r2SCAN+rVV10 gives AcDyRb2Se4 [P2/m] a mh* (5° from a) of 0.56 m_0, a hole effective mass along the b axis of 0.90 m_0 and a valence-band hole effective mass at an angle of 5° to the reciprocal axis c* of 3.2 m_0.